Simulation summary

The etch step *Mo + *OH + HBr(g) → *Mo-Br + H2O(g) (HBr turning OH into H2O; once the site has reacted with 1 HBr) on Mo(110), with half a layer of O in threefold hollows (2×1) (surface unit cell of 1.12 nm²) was studied in RPBE//r2SCAN+rVV10 (remark: not checked against measurements), where its adsorption energy before reaction (negative if bound) equals 0.13 eV, its reaction energy (from the separated reactants to the separated products) equals -0.73 eV and its reaction energy (from the separated reactants to the separated products, at the best site found) equals -0.90 eV.
The reaction SiH2Cl2(g) + H* → SiHCl2* + H2(g) (exchange with a surface group; the two bonds swap partners) at a surface Ge atom on Ge(001)-2x1:H (surface cell area 2.56 nm²) was studied in r2SCAN+rVV10, where its zero-point correction to the activation barrier (from the adsorbed state) equals -0.07 eV, its zero-point correction to the transition-state energy (relative to the separated reactants) equals -0.05 eV, its zero-point correction to the adsorption energy before reaction equals 0.02 eV and its zero-point correction to the reaction energy (from the separated reactants to the separated products) equals -0.13 eV.
Within DD-PBE0 on HSE06 geometries, Li on Zn's site next to interstitial H in InGaZnO4 (space group P2/m) (Ga and Zn ordered in rows, charge +1, spin 1/2, about C1 symmetry, nucleus: Ga with 5 O at 1.85 to 2.10 Å, 1.98 Å from the atom with the most spin) (remark: the isotropic part lacks core polarization) is found to have an isotropic ⁶⁹Ga hyperfine coupling a of -60.7 MHz and an axial ⁶⁹Ga hyperfine coupling b (A∥ = a + 2b) of -0.99 MHz.
wurtzite-type AlN with zinc substituted on 16.7% and tantalum on 8.33% of the cation sites (zero external stress, random alloy modelled by one Al$_{36}$Zn$_{8}$Ta$_{4}$N$_{48}$ SQS) was studied in r2SCAN+rVV10 (remark: this method missed its lab check), where its electromechanical coupling kt² equals 7.3 %.
Within ωB97M-V//ωB97X-D3(BJ), the gas-phase dissociation SiCpCl⁻ (rearranged) → SiCl⁻ + Cp (remark: not checked against measurements) is found to have a dissociation energy at 0 K of 2.51 eV.
Within r2SCAN + harmonic transition-state theory, $\mathrm{F_{i}}$ diffusion in AlOs (space group Pm$\bar{3}$m) (F$_{2}$ atmosphere at 1 bar, treated as a dilute solid solution with no compound precipitation) (remark: not checked against measurements) is found to have a log10 of the permeability in atoms/(m s) (100 °C) of -3.6, a log10 of the permeability in atoms/(m s) (400 °C) of 6.2 and a log10 of the permeability in atoms/(m s) (800 °C) of 10.8.
Within transition-state theory with Eckart tunneling on PW6B95-D3(BJ)//ωB97X-D3(BJ), the gas-phase silylation Ti(N(CH3)2)2Cl2 + SiH4 → Ti(N(CH3)2)(SiH3)Cl2 + HN(CH3)2 (remark: not checked against measurements) is found to have a log10 of the rate constant in cm³ molecule⁻¹ s⁻¹ (100 °C, high-pressure limit) of -33.0, a log10 of the rate constant in cm³ molecule⁻¹ s⁻¹ (200 °C, high-pressure limit) of -29.0, a log10 of the rate constant in cm³ molecule⁻¹ s⁻¹ (300 °C, high-pressure limit) of -26.3 and a log10 of the rate constant in cm³ molecule⁻¹ s⁻¹ (400 °C, high-pressure limit) of -24.3.
The V_Si–N complex in NiSi (space group Pnma) (2 Si and 2 Ni neighbouring N, after migration of one Ni from its own sublattice to that of Si) was studied in PBEsol on rescaled r2SCAN geometries (remark: not checked against measurements), where its binding energy of interstitial N to the vacancy (positive if they attract, without zero-point energy) equals 0.80 eV and its binding energy of interstitial N to the vacancy (positive if they attract, with zero-point energy from r2SCAN) equals 0.79 eV.
the gas-phase dissociation Hf(SH)4 → Hf(SH)3 + SH was studied in PBE0-D3(BJ)//ωB97X-D3(BJ) (remark: not checked against measurements), where its bond dissociation energy at 0 K equals 4.11 eV.
Within ωB97M-V//ωB97X-D3(BJ), the gas-phase ligand exchange Ru(C2H5)Cp(CO)2 + SiH2Cl2 → RuHCp(CO)2 + SiHCl2CH2CH3 (remark: not checked against measurements; part of the path wasn't followed, so the barrier may be higher) is found to have an activation enthalpy at 298 K (from separated reactants, singlet path) of 169.0 kJ/mol.
Within LC-ωPBE-D3(BJ)/SMD//B3LYP-D4, the wet-etch step in which HF and H$_{3}$O⁺ in water jointly break the Si-N bond of the SiCN cluster model Si(NH$_{2}$)$_{3}$-NHCH$_{3}$ (microsolvated by 3 additional H2O, c(preassociated etchant) = 1 mol/L, associative path) (remark: this method missed its lab check; probably overstates the barrier, as another protonated group would leave first; ωB97M-V's Si-N barriers are far below those from measured etch rates) is found to have a Gibbs energy barrier at 25 °C (largest rise from the reactants or any minimum reached first) of 44.1 kJ/mol and a log10 of the Eyring rate per bond in s⁻¹ (25 °C, 1 mol/L of preassociated etchant) of 5.1.
Within harmonic transition-state theory on rev-vdW-DF2, the decomposition CH$_{3}$CH$_{2}$CHC* → CH$_{3}$CHCHC* + H* over Al-terminated γ-TiAl(110) (remark: this method missed its lab check on barriers) is found to have a log10 of the forward rate constant in s⁻¹ (200 °C) of 3.6, a log10 of the forward rate constant in s⁻¹ (300 °C) of 5.2, a log10 of the forward rate constant in s⁻¹ (400 °C) of 6.4 and a log10 of the backward rate constant in s⁻¹ (300 °C, per site at unit coverages) of 3.0.